Calculated properties

| Crystal | Symmetry | Case | Method | Remark | Result |
|---|---|---|---|---|---|
| rhombohedral potassium niobate | R3m | -1.5% biaxial strain in the (11-20) plane | HSE06 | - | CBM effective mass 0.57 m₀ |
| Sc₄AsTeSe₃ | P1̄ | P-1 order with 44% unlike pairs | PET-OMAD-S (machine-learned potential) | - | S-wave velocity of the polycrystalline material 2.828 km/s; Debye characteristic temperature from elastic data 329.8 K |
| LaCo₂B₂ | I4/mmm | +3% uniaxial strain along [001] | PBEsol | - | near-Fermi-level density of states (DOS, window half-width ≈ 0.2 eV) 0.464 states/eV per atom; energy difference ΔE with respect to the unstrained lattice 5.592 meV/atom; axial stress under uniaxial loading (tensile positive) 4.562 GPa |
| Mg6SSeTe4 | P3m1 | - | r2SCAN | - | E_f -1.19 eV/atom |
| Hf2Zr2S5Se3 | Pm | +3% shear strain between [100] and [010] | HSE06+D3(BJ) | - | theoretical direct gap Eg,dir 1.279 eV |
| C9H5N | P-1 | -1.5% biaxial strain in the (010) plane | rVV10 | doubtful | CBM effective mass 1.37 m₀ |
| InTlH6 | Fm-3m | - | r2SCAN | - | near-Fermi-level density of states (DOS, window half-width ≈ 0.2 eV) 0.143 states/eV per atom; G_VRH 22.00 GPa; Young's modulus (Voigt–Reuss–Hill average) 57.00 GPa; VRH Poisson's ratio 0.296; aggregate compressional wave velocity VP 4.032 km/s; S-wave velocity of the polycrystalline material 2.172 km/s |
| RbKMgSnTe₄ | P4₂22 | - | MACE-MPA-0 (machine-learned potential) | - | compression modulus 18 GPa |
| Mn7Cr | I4/mmm | - | r2SCAN | doubtful | C13 70.74 GPa; C33 224.8 GPa; C44 116.8 GPa; highest spin magnetic moment among all atomic sites 3.595 μ_B; VRH Poisson's ratio 0.181; aggregate compressional wave velocity VP 6.003 km/s |
| MnFe₂B₄ | Immm | - | PBEsol | without LO-TO splitting | highest-frequency Γ mode without LO–TO splitting 928 cm⁻¹ |
| Cs₂RuI₆ | Fm3̄m | - | r2SCAN | - | near-Fermi-level density of states (DOS, window half-width ≈ 0.2 eV) 0.711 states/eV per atom; degree of spin polarisation around EF -99.64 %; highest spin magnetic moment among all atomic sites 1.470 μ_B |
| VAu3 | Pm-3m | - | PBEsol | - | net magnetic moment μ 0.85 μB per atom |
| W3GaC2 | P63/mmc | - | AM05 | - | near-Fermi-level density of states (DOS, window half-width ≈ 0.4 eV) 0.590 states/eV per atom |
| Pb₇SnTe₈ | Fm3̄m | - | r2SCAN | - | ρ_calc 7.770 g/cc; mean nearest-neighbor separation 3.245 Å; unit cell dimension a 13.03 Å; mean distance between the tellurium site and the 6 closest atoms 3.258 Å |
| ordered Sc₀.₆Ga₀.₄N | I4̄m2 | -2.4% biaxial strain in the (001) plane | HSE06 | - | theoretical bandgap 2.99 eV |
| Ca₂Ta₂O₇ (calcium pyrotantalate) | Fd3̄m | -1% uniaxial strain along [110] | PBEsol | - | theoretical direct gap Eg,dir 2.338 eV |